Simulation summary

Task: estimate the HSE06+D3(BJ) result for a neutral Se interstitial in Ta3MoS6Se2 in Imm2 (24-atom cell).
Answer: density of electronic states g(E) within roughly 0.4 eV on either side of the Fermi level 0.231 states/eV per atom